{"formula": "14-micron zincblende BN film with a doping level of 2 x 10^15 cm^-3", "xc": "GGA-PBEsol", "formation enthalpy from the binaries [meV per atom]": 0.0}
{"formula": "wurtzite (2H) GaN layer 8 µm thick with a dopant density of 2 × 10^15 cm^-3", "xc": "GGA-PBEsol", "formation enthalpy from the binaries [meV per atom]": 0.0}
{"formula": "GaIn₃As₄ subjected to a strain of −0.7%", "xc": "GGA-PBEsol", "formation enthalpy from the binaries [meV per atom]": 13.2}
{"formula": "cubic (3C) C drift region of thickness 6 µm and dopant density 4 × 10^15 cm^-3", "xc": "GGA-PBEsol", "formation enthalpy from the binaries [meV per atom]": 0.0}
{"formula": "1.05 µm of AlAs, doped to 1e15 cm⁻³", "xc": "GGA-PBEsol", "formation enthalpy from the binaries [meV per atom]": 0.0}
{"formula": "3 × 10¹⁶ cm⁻³ doped, 1 µm thick GaAs layer", "xc": "GGA-PBEsol", "formation enthalpy from the binaries [meV per atom]": 0.0}
{"formula": "4-micrometre-thick layer of 4H SiC containing 2 × 10¹⁵ dopant atoms per cubic centimetre", "xc": "GGA-PBEsol", "formation enthalpy from the binaries [meV per atom]": 0.0}
{"formula": "AlIn₃Sb₄ subjected to a strain of −1.3%", "xc": "GGA-PBEsol", "formation enthalpy from the binaries [meV per atom]": 4.7}
{"formula": "10 µm of 3C-GaN, doped to 4e16 cm⁻³", "xc": "GGA-PBEsol", "formation enthalpy from the binaries [meV per atom]": 6.5}
{"formula": "10 µm of 4H-BN, doped to 1e16 cm⁻³", "xc": "GGA-PBEsol", "formation enthalpy from the binaries [meV per atom]": 6.9}
{"formula": "Ga₂In₂As₃Sb model", "xc": "GGA-PBEsol", "formation enthalpy from the binaries [meV per atom]": 48.9}
{"formula": "1.5-µm-thick AlGa₃As₂P₂ layer doped at 1 × 10¹⁵ cm⁻³", "xc": "GGA-PBEsol", "formation enthalpy from the binaries [meV per atom]": 17.3}
{"formula": "0.5-µm-thick AlInAs₂ layer doped at 1 × 10¹⁵ cm⁻³", "xc": "GGA-PBEsol", "formation enthalpy from the binaries [meV per atom]": 10.8}
{"formula": "ZB-Al₃GaN₄ of thickness 10 µm with 1 × 10¹⁶ dopants per cm³", "xc": "GGA-PBEsol", "formation enthalpy from the binaries [meV per atom]": 19.3}
{"formula": "InAs subjected to a strain of +0.6%", "xc": "GGA-PBEsol", "formation enthalpy from the binaries [meV per atom]": 0.0}
{"formula": "1-µm-thick AlP layer doped at 1 × 10¹⁵ cm⁻³", "xc": "GGA-PBEsol", "formation enthalpy from the binaries [meV per atom]": 0.0}
{"formula": "1-µm-thick Al₃InP₄ layer doped at 1 × 10¹⁵ cm⁻³", "xc": "GGA-PBEsol", "formation enthalpy from the binaries [meV per atom]": 8.6}
{"formula": "1.5 × 10¹⁶ cm⁻³ doped, 1.06 µm thick InP layer", "xc": "GGA-PBEsol", "formation enthalpy from the binaries [meV per atom]": 0.0}
{"formula": "4H-BP epilayer (10 µm, 1E16 cm⁻³ doping)", "xc": "GGA-PBEsol", "formation enthalpy from the binaries [meV per atom]": 2.0}
{"formula": "0.59-µm-thick AlIn₃As₄ layer doped at 1 × 10¹⁵ cm⁻³", "xc": "GGA-PBEsol", "formation enthalpy from the binaries [meV per atom]": 7.7}
{"formula": "AlGa2InSb4 at −1% strain", "xc": "GGA-PBEsol", "formation enthalpy from the binaries [meV per atom]": 12.7}
{"formula": "GaInSb₂ subjected to a strain of −1.1%", "xc": "GGA-PBEsol", "formation enthalpy from the binaries [meV per atom]": 15.6}
{"formula": "ZB-AlN of thickness 10 µm with 2 × 10¹⁶ dopants per cm³", "xc": "GGA-PBEsol", "formation enthalpy from the binaries [meV per atom]": 22.7}
{"formula": "0.5-µm-thick AlIn₃AsP₃ layer doped at 1 × 10¹⁵ cm⁻³", "xc": "GGA-PBEsol", "formation enthalpy from the binaries [meV per atom]": 20.4}